{"formula": "SmCoAsO", "sg": "#129", "xc": "r²SCAN", "remark": "4f moments left out; the magnetic order is undecided", "maximum local magnetic moment [μB]": 0.62, "saturation magnetization [T]": 0.10, "spin polarization ratio at the Fermi energy (absolute value) [%]": 35, "energy gain of the FM state over the most stable alternative spin configuration [meV per magnetic atom]": 0.0}
{"formula": "ZrTaC(31-1)", "sg": "#12", "xc": "r²SCAN", "surface energy σ [J/m^2]": 2.2}
{"formula": "ScFeB4", "sg": "#55", "xc": "r²SCAN", "ΔH_f [eV/atom]": -0.6}
{"formula": "Zn2Ta2O7", "sg": "C2/m", "xc": "HSE", "calculated electronic band gap [eV]": 5.1}
{"formula": "Y5SiTe5", "sg": "C2/m", "xc": "r²SCAN+rVV10", "bulk elastic modulus [GPa]": 54}
{"formula": "Tl2Hg3S4(001)", "sg": "#15", "xc": "r²SCAN+rVV10", "electron affinity χ from a semilocal functional [eV]": 3.48, "IE (semilocal DFT) [eV]": 5.25}
{"formula": "Mn3Pt7", "sg": "#12", "xc": "r²SCAN", "bulk elastic modulus [GPa]": 211}
{"formula": "Ti2VO5", "sg": "C2/c", "xc": "r²SCAN", "maximum local magnetic moment [μB]": 1.84, "saturation magnetization [T]": 0.00, "energy gain of the FM state over the most stable alternative spin configuration [meV per magnetic atom]": -3}
{"formula": "La2Pt3Si", "sg": "Pmm2", "case": "neutral La vacancy, La-rich", "xc": "r²SCAN", "E_form [eV]": 4.6}
{"formula": "Li4Mn3Fe3Nb2O16(120)", "sg": "#1", "xc": "r²SCAN", "remark": "on the MnFeO3 side of (120), C next to Fe, H to O", "E_ads(dissociated CH4, adjacent fragments, r2SCAN) [eV]": 0.19}
{"formula": "Hf15Ti16CoAl16", "sg": "P-3m1", "xc": "r²SCAN", "ΔH_f [eV/atom]": -0.3}
{"formula": "MgIn2Te4", "sg": "#82", "xc": "an optimally tuned hybrid with spin-orbit coupling", "calculated electronic band gap [eV]": 2.1}